First-principles data

[r²SCAN] Pt2Sn (Pnma): Pt 5d PDOS at E_F (states/eV/Pt atom) = 0.21, Sn 5s PDOS at E_F (states/eV/Sn atom) = 0.054, Sn 5p PDOS at E_F (states/eV/Sn atom) = 0.22
[r2SCAN+U] calcium manganite (CaMnO3) (R-3): conduction-band density-of-states effective mass = 15 mₑ, effective density of states in the conduction band at room temperature = 1.5e+21 cm^-3, E(next same-spin CB) − E(lowest CB) = 0.08 eV, m_h* = 5.4 mₑ, m_dh* = 11 mₑ, effective DOS N_v (T = 300 K) = 9.7e+20 cm^-3
[r2SCAN+U] Cu2NiSiO5 (C2/m): bulk-to-shear modulus ratio = 2.65, longitudinal acoustic velocity = 6.40 km/s, speed of sound (transverse waves) = 3.21 km/s, average elastic wave velocity v_m = 3.60 km/s, θ_D = 478 K, minimum lattice thermal conductivity = 1.4 W/m-K
[r2SCAN+rVV10 shifted to the HSE06 gap] rubidium silver sulfide (Rb3AgS2) (Ibam): refractive index along the a axis at 589 nm = 1.98, refractive index n along [010] at λ = 589 nm = 1.99, refractive index n in the crystallographic c direction at λ = 589 nm = 1.89
[r²SCAN] La3NpO6Cl3 (P63/m): cell volume per atom = 17.0 A^3/atom
[r²SCAN] V4Mo2Cr3 (P-3m1): μ_0M_s = 0.045 T, spin polarisation P(E_F) = -20 %
[r²SCAN] lanthanum nickel rhodium arsenide (La2Ni3RhAs4) (P-4m2): E_F-referenced center of mass of the occupied Rh 4d partial DOS = -2.82 eV, number of electrons in occupied 4s states per As atom = 1.6, E_F-referenced center of mass of the occupied As 4s partial DOS = -11.75 eV, number of electrons in occupied 4p states per As atom = 3.6, E_F-referenced center of mass of the occupied As 4p partial DOS = -4.16 eV
[r2SCAN+U] Na4NiSeO6 (C2): zz component of the Ni electric-field-gradient tensor in its principal axis system = 1.07 ×10²¹ V/m², electric field gradient asymmetry η at the nickel nucleus = 0.34, size of the Ni NMR quadrupolar coupling C_Q = 4.20 MHz, highest-frequency Ni NQR line = 2.14 MHz, zz component of the Se electric-field-gradient tensor in its principal axis system = -1.83 ×10²¹ V/m², electric field gradient asymmetry η at the selenium nucleus = 0.31